At the DFT (r2SCAN) level, the Nb3BiNa11KO16(2 0 -1) surface in Cm (remark: may be polar) shows a surface energy per unit area of 0.51 J/m^2.
According to r2SCAN+rVV10, the NbSeO3F3(11-21) surface in P3 has a surface energy per unit area of 0.59 J/m^2.